| compound | case | method | remark | ΔE_ZPE‡ (forward, H) [eV] | zero-point energy contribution to the forward reaction barrier for deuterium [eV] | ZPE correction to the reverse activation energy (H) [eV] | ΔE_ZPE,rev (D) [eV] | zero-point vibrational energy (ZPVE) correction to the energy of reaction, with H [eV] | reaction ZPE change, products minus reactants, with D [eV] |
|---|---|---|---|---|---|---|---|---|---|
| host Hf-O bond close to the interface of an amorphous HfO₂ film on amorphous SiO₂ | 0.9 Å into the amorphous HfO2 from interface 2, total charge 0, reaction: Hf-O + H2 → Hf-H + H-O | r2SCAN | one path at one site in one model; the bonds that change differ from those named; only H's modes are counted, with one too many at the saddle; not checked against measurements | 0.043 | 0.030 | -0.097 | -0.069 | 0.140 | 0.099 |
| a regular Al-Sn bond near the interface of amorphous Al2O3 on SnO(001) | 0.7 Å into the SnO from interface 1, total charge +1, reaction: Al-H-Sn → Al-Sn + H on a nearby anion | r²SCAN+rVV10 | one path at one site in one model; only H's modes are counted; not checked against measurements | -0.078 | -0.055 | -0.169 | -0.120 | 0.091 | 0.064 |
| an O vacancy near the interface of SiO2 on Si0.5Ge0.5(001) strained to Si | 0.9 Å into the Si0.5Ge0.5 from interface 1, total charge 0, reaction: Si-Si + HCl → Si-Cl + H-Si | r2SCAN | one path at one site in one model; only H's modes are counted; not checked against measurements | -0.103 | -0.073 | -0.108 | -0.076 | 0.005 | 0.003 |
| SiO2 on Si(001) (model 2) | Si dangling bond (backed by three Si, a model of the Pb1 centre) near the interface, 1.1 Å into the Si from interface 2, total charge +1, reaction: Si-H → H in one of that atom's back bonds | r2SCAN | one path at one site in one model; only H's modes are counted; the same calculation in HSE06 missed its lab check | -0.064 | -0.045 | -0.047 | -0.033 | -0.017 | -0.012 |
| O vacancy near the interface of SiO₂ with the polar basal-plane faces of 4H-SiC, model 3 | 0.6 Å into the amorphous SiO2 from interface 2, the C face, (000-1), of 4H-SiC against SiO2, total charge 0, reaction: Si-C + H2 → Si-H + H-C | r2SCAN | one path at one site in one model; may include a change elsewhere in the stack; only H's modes are counted; not checked against measurements | 0.078 | 0.055 | -0.127 | -0.090 | 0.205 | 0.145 |